First-principles data

the gas-phase dissociative electron attachment e⁻ + YCl2(NiPr2) → YCl2⁻ + NiPr2 by PBE0-D3(BJ)//ωB97X-D3(BJ) (remark: not checked against measurements) => thermochemical threshold energy at 0 K 2.44 eV
Si2Cl6(ads) on Si-terminated t-MoSi2(112) with preadsorbed Si (16.9 nm⁻²), lateral cell area: 1.24 nm² by rev-vdW-DF2 (remark: this method missed its lab check on clean surfaces; the surface itself rearranges; the layer rearranges into a lower form than its reference; the layer has a lower arrangement that the search missed) => adsorption energy (negative if bound) -0.66 eV, change in adsorption energy from the clean surface (positive if weaker) -0.08 eV
monoclinic hafnia in P21/c, (Sr(Hf) + Ta(Hf)) complex, lowest-energy configuration for each charge state by HSE06 hybrid DFT (remark: the supercell may bias an open shell's anisotropy; not checked against measurements) => slope of the formation energy with tensile biaxial strain in the (001) plane (charge 0) -163 meV/%, slope of the formation energy with tensile strain under uniaxial stress along [100] (charge 0) -30 meV/%
a-InGaZnO (In:Ga:Zn = 1:3:2), O atom (neighbours Ga at 1.86 Å (which has 4 O), Ga at 2.04 Å (5 O), Zn at 2.14 Å (5 O), In at 2.41 Å (6 O); 2.33 Å from the defect) at an O vacancy (charge +2; the missing O was bonded to 2 Ga and 1 Zn; nearest metals Ga at 2.0 Å, Zn at 2.2 Å, Ga at 2.2 Å, Ga at 2.9 Å and Ga at 2.9 Å), spectrum broadened by 1 eV, photon energies calibrated using the experimental ZnO peak by r2SCAN with half a core hole (remark: such values missed their lab check; a learned potential made the glass) => onset of the O K-edge absorption (where the cross-section reaches 0.25 Mb) 532.19 eV, centroid of the O K-edge absorption (over 528 to 548 eV) 538.45 eV, peak energy of the O K-edge absorption (1st of 2 peaks) 535.0 eV, peak energy of the O K-edge absorption (2nd of 2 peaks) 540.0 eV
Si diffusion along the coincidence interface of Ir(111) with Si-terminated 3C-SiC(111), surface cell ratio 4:3, misorientation 30°, ε1 = 1.9% and ε2 = 1.9% in SiC by RPBE (remark: the same calculation in r2SCAN missed its lab check; an idealized interface) => segregation energy from its most stable site in bulk Ir (negative if bound) -0.62 eV
the reaction Si(CH3)3(N(C(CH3)(NCH3))(CH3))* → Me-amd* + Si(CH3)3* on Co(0001), Me-amd: N,N'-dimethylacetamidinate by rev-vdW-DF2 (remark: this method missed its lab check) => activation barrier from the adsorbed reactant 0.93 eV, energy of the transition state relative to the gas-phase reactant -0.46 eV
bare (010) β-Ga2O3, Si atom (in C4H12NSi; bonded to N and 2 C, and to O of the surface) of reacted SiMe2(NMe2)2 (split into C4H12NSi (on Ga and O) and C2H6N (on Ga)), 0.73 nm⁻² coverage by r2SCAN on r2SCAN+rVV10 geometries (remark: the surface is metastable, as it has a lower form; other products may be lower) => Bader charge of Si (ground state) 2.94 e, Bader charge of Si (with the core hole, counting its charge) 2.41 e, adsorbate's gain of Bader electrons with the core hole (which overstates the charge transfer) 0.31
bare rutile GeO2(110), ordered monolayer of the sulfonic acid C8H18O3S (R-SO3H → RSO3* + H*, R = octyl, H* on a surface anion) by rev-vdW-DF2 (remark: not checked against measurements; sensitive to the slab's thickness; a small difference, which magnifies errors; at one density or more, not every molecule is bonded to the surface) => reaction energy per added molecule (on going from 3.74 to 4.20 per nm², negative if favourable) -1.2 eV
clean Cu(100) surface, Si atom (in SiH3; bonded to 3 H, and to 4 Cu of the surface; one of 2 alike) of reacted Si2H6 (split into 2 × SiH3 (on Cu)), 0.99 nm⁻² coverage by r2SCAN+rVV10 (remark: other products may be lower) => shortest bond length Si-H 1.49 Å, longest bond length Si-H 1.62 Å, shortest bond length Si-Cu (to the surface) 2.39 Å, longest bond length Si-Cu (to the surface) 2.44 Å, height above the adsorbate-free surface's top heavy atom 1.6 Å
4H-SiC in P63mc, P on Si's site next to Ti on Si's site, 4H polytype, charge +1, on the Si site with 4 C at 1.88 to 1.89 Å, atom: Ti with 4 C at 1.99 to 2.05 Å, part of the defect by r2SCAN meta-GGA => Bader charge of Ti (ground state) 1.77 e
entrance-channel complex of the gas-phase Al(CH3)2Cl + PH3 → Al(CH3)(PH2)Cl + CH4 protolysis, calculated as a singlet by ωB97X-D3(BJ) => entropy at 298 K and 1 bar relative to the separated reactants -142.0 J/(mol K), total Hirshfeld charge on the first reactant's atoms -0.29 e
In–O bond cleavage in InF2(H2O)-OIn(OH)2(H2O) (a cluster model of In2O3) by H2O2 in aqueous solution with the reagent's O–O bond left intact, 3 extra explicit H2O, [etchant] = 1 M, incoming ligand coordinates to the metal first by PBE0-D3(BJ)/SMD//B3LYP-D4 (remark: this method missed its lab check; includes the metal's uptake of water; the metal may hold too few waters; forms with a further bridge, which can be much lower, were left out) => Gibbs energy of the reactant complex relative to the separated reactants (25 °C) -56.1 kJ/mol, Gibbs energy of the first transition state relative to the separated reactants (In-O forms, 25 °C) -28.1 kJ/mol, Gibbs energy of the first intermediate relative to the separated reactants (with the bond whole and a new group other than water on the metal, 25 °C) -52.5 kJ/mol, Gibbs energy of the second intermediate relative to the separated reactants (with the bond whole and a new group other than water on the metal, 25 °C) -50.7 kJ/mol, Gibbs energy of the product complex relative to the separated reactants (25 °C) -31.3 kJ/mol
amorphous La2O3 film on amorphous HfO2, O atom (bonded to 4 La at 2.35 to 2.54 Å; 2.4 Å from the defect's centre; 3.1 Å into the amorphous La2O3 from the interface) at an O vacancy (charge +2; 3.5 Å into the amorphous La2O3 from the interface) in a stack by HSE06 ΔSCF (remark: atoms' shifts narrowly missed their lab check; one small model of the interface; includes a wider rearrangement of the stack) => core-level O 1s binding-energy shift (relative to the mean line inside the amorphous La2O3 without the defect) 0.32 eV
protonolysis channel of the gas-phase SnCl4 + (CH3)3CNH2 reaction leading to Sn((CH3)3CNH)Cl3 + HCl by PBE0-D3(BJ)//ωB97X-D3(BJ) => reaction enthalpy at 298 K 56.4 kJ/mol
isolated C adatom on Ru(10-10) by r2SCAN+rVV10 (remark: this method missed its lab check on barriers; the slab's magnetism may be an artefact) => hopping diffusion barrier in the easiest direction 0.724 eV
zircon-type hafnium silicate, (P(Si) + Si(Hf)) complex, q = +1, point group Cs by r2SCAN meta-GGA (remark: the structure may be metastable in r2SCAN) => mean distance from P to 4 O neighbours (for the defect's P) 1.535 Å, net spin moment 0 μB
HfAl2O5 glass, reaction Hf-O + H2 → Hf-H + H-O of one molecule with one Hf-O bond, one scissile bond of 2.09 Å picked for a low-energy TS, attacked Hf centre bearing 6 O, departing O bearing 2 Al and 1 Hf at 99° and 111° to the scissile bond by r2SCAN+rVV10 (remark: this method missed its lab check on reaction energies; a learned potential made the glass; other bonds change too; the search is unsure in glasses with a metal; the attacked bond doesn't fully break) => reaction energy (from the free gas and the empty glass, negative if favourable) 0.97 eV
WOF4 + CH3SH → WO(CH3S)F3 + HF protolysis transition state in the gas phase, singlet pathway by ωB97X-D3(BJ) => W-F distance (breaking bond) 2.18 Å, W-F Mayer bond order (breaking bond) 0.42, H-S distance (breaking bond) 1.56 Å, H-S Mayer bond order (breaking bond) 0.58, W-S distance (forming bond) 2.51 Å, W-S Mayer bond order (forming bond) 0.74
iridium monosilicide (IrSi) in Pnma, S(i) defect, p(H2S) = p(H2) = 1 bar, assuming no compound formation by r2SCAN+rVV10 on rescaled r2SCAN geometries (remark: not checked against measurements) => log10 of the solubility in S atoms per host atom (100 °C) -43.5, log10 of the solubility in S atoms per host atom (400 °C) -25.6, log10 of the solubility in S atoms per host atom (800 °C) -17.2
TiSi2 in Fddd, randomly placed Hf atoms on Ti sites, 6.2 per 100 lattice sites, or 19% of the Ti sites by GGA-PBEsol => shortest distance from Hf to the nearest Hf 3.16 Å, shortest distance from Hf to the nearest Ti 3.16 Å, shortest distance from Hf to the nearest Si 2.58 Å, shortest distance from Ti to the nearest Ti 3.16 Å, shortest distance from Ti to the nearest Si 2.51 Å, shortest distance from Si to the nearest Si 2.48 Å
unsupported (011) nanosheet comprising 10 cationic layers of orthorhombic Pca21-ZrO2, polar axis: c, adsorbates: none by r2SCAN+rVV10 (remark: not checked against measurements; it may have no barrier to the lower form; only metastable) => mean cation Bader charge in cation layer 7 (counted from the polarization's positive face) 2.68 e, mean cation Bader charge in cation layer 8 (counted from the polarization's positive face) 2.68 e, mean cation Bader charge in cation layer 9 (counted from the polarization's positive face) 2.66 e, mean cation Bader charge in cation layer 10 (counted from the polarization's positive face) 2.62 e
amorphous In-Ga-Zn oxide (In:Ga:Zn = 3:2:1), O atom (bonded to 3 In and 1 Zn; 2.88 Å from the defect) at an O vacancy holding two H (charge +2; as one H on metal and a hydroxyl; the missing O was bonded to 2 In, 1 Ga and 1 Zn; nearest metals Zn at 1.8 Å, Ga at 1.9 Å, In at 2.8 Å, In at 2.8 Å and In at 3.2 Å) by HSE06 on r2SCAN geometries (remark: such values missed their lab check; a learned potential made the glass; the sign means little, as η is near 1) => quadrupole coupling C_Q of ¹⁷O 1.95 MHz
ZrCl2_ads + H_ads → ZrCl_ads + HCl_ads on the Al-terminated D023-ZrAl3(110) surface by harmonic transition-state theory on optB88-vdW//rev-vdW-DF2 (remark: the same calculation in rev-vdW-DF2 missed its lab check on barriers; a lower minimum lies just before the saddle) => log10 of the forward rate constant in s⁻¹ (200 °C, per site at unit coverages) -7.9, log10 of the forward rate constant in s⁻¹ (300 °C, per site at unit coverages) -4.1, log10 of the forward rate constant in s⁻¹ (400 °C, per site at unit coverages) -1.4
trinickel silicide (Ni3Si) in Pm-3m, hafnium diffusing by the vacancy mechanism, initial configuration Hf on Ni site plus V(Ni), ground-state pair has Hf shifted to the Si site by optB86b-vdW on r2SCAN geometries (remark: the same calculation in r2SCAN missed its lab check; an upper bound) => activation energy of diffusion at a fixed vacancy concentration 0.62 eV
inward diffusive transport of B at the mixed Al–Ru termination of RuAl(110), boron at 1.3 atoms per nm², moving from its lowest energy minimum at depths up to 2.15 Å to its lowest at depths of 2.15 to 4.3 Å by r2SCAN+rVV10 on rescaled rev-vdW-DF2 geometries (remark: not checked against measurements; the slab may have a lower magnetic state) => overall barrier (without zero-point energy) 1.45 eV
theta-Al2O3 in C2/m, N on O's site next to a vacancy of Al, charge 0, spin 1, on the Al site with 4 O at a mean 1.77 Å and the O site with 3 Al at a mean 1.83 Å, about Cs symmetry, nucleus: Al with 4 O at 1.76 to 1.84 Å and 1 N at 2.30 Å, 2.3 Å from the atom with the most spin, mean of 2 alike by DD-PBE0 on HSE06 geometries (remark: the isotropic part lacks core polarization) => isotropic ²⁷Al hyperfine coupling a -4.74 MHz, axial ²⁷Al hyperfine coupling b (A∥ = a + 2b) 1.78 MHz
amorphous Al2O3 on amorphous InGaZnO4, Al atom (bonded to 4 O at 1.69 to 1.82 Å; 2.8 Å from the defect's centre; 4.0 Å into the amorphous Al2O3 from the interface) at an O vacancy with added N (charge +4; spin moment 1 μB; 1.5 Å into the amorphous Al2O3 from the interface) in a stack by HSE06 hybrid DFT (remark: one small model of the interface; includes a wider rearrangement of the stack; an unsure alignment; atoms move off their sites) => intrinsic-atomic-orbital (IAO) charge of Al (ground state) 1.36 e
oxygen interstitial near the interface between orthorhombic Hf0.5Zr0.5O2(100) and amorphous SiO2, 1.6 Å into the orthorhombic Hf0.5Zr0.5O2 from interface 2, bonded to 2 Hf + 1 O + 1 Zr at charge +2, bonded to 1 Hf + 2 Zr at charge -2 by r2SCAN meta-GGA (remark: one site in one model; one charge is only metastable; its depth differs with its charge; the same calculation in HSE06 missed its lab check) => transition level above valence band of orthorhombic Hf0.5Zr0.5O2 (+2/+1) -0.23 eV
zinc blende gallium arsenide, Ti(i) defect, charge +1, spin 3/2, about Td symmetry, nucleus: As with 4 Ga at 2.45 to 2.46 Å, 6.34 Å from the atom with the most spin, mean of 24 alike by PBEsol on HSE06 geometries => quadrupole coupling eQVzz/h of ⁷⁵As -3.20 MHz, net spin on the atom (in its Voronoi cell) 0.004 electrons
Pt(111) surface with a 1/4 ML (2×2) oxygen overlayer in fcc hollow sites, C atom (in C2H3O; bonded to 3 H and C) of reacted acetic acid (split into C2H3O (on O and Pt) and OH (on Pt)), 0.94 nm⁻² coverage by PBEsol ΔSCF on r2SCAN+rVV10 geometries (remark: not checked against measurements; other products may be lower) => core-level C 1s binding-energy shift (relative to C bonded to 3 H and C in gaseous AcOH, after adding the adsorbate-free surface's work function) -1.34 eV
ordered Hf0.5Zr0.5O2 in Pc, (Si(Hf) + Sr(Hf)) complex, ferroelectric orthorhombic phase with alternating (001) planes of Hf and Zr, q = -2 by r2SCAN meta-GGA => Bader charge of O (one atom 4.2 Å from the defect's centre) -1.29 e
water-induced Si–Si bond scission in the SiH(SiH3)2-SiH3 cluster model of silicon in aqueous solution, in neat water with 4 additional explicit waters, direct route without adduct formation by r2SCAN-D4/SMD//B3LYP-D4 (remark: this method missed its lab check) => Gibbs energy barrier at 25 °C (largest rise from the reactants or any minimum reached first) 140.7 kJ/mol, log10 of the Eyring rate per bond in s⁻¹ (25 °C, in pure water) -11.9